First-principles data

When an indium (101)/silica (001) (α-cristobalite type) stack is calculated with r2SCAN+rVV10 with HSE06 band edges, the φBn is 3.09 eV. When P4/mbm Hf3Ge2(100) on R-3m PtCoO2(0001) is calculated with r2SCAN+rVV10, the ideal work of separation (W_sep) is 6.23 J/m², the smallest cross-interface atomic separation is 2.45 angstrom and the ΔΦ (Hf3Ge2 relative to PtCoO2) is -1.82 eV. We ran r2SCAN+rVV10 with HSE06 band edges on Pnma germanium monosulfide (100) on an I-42d silver aluminum selenide (110) substrate and found that its valence band offset of GeS with respect to AgAlSe2 is 0.95 eV and its conduction band offset of GeS with respect to AgAlSe2 is 0.32 eV. When La on ZnO(10-10) is calculated with DFT (r2SCAN), the interfacial energy γ is -8.58 J/m².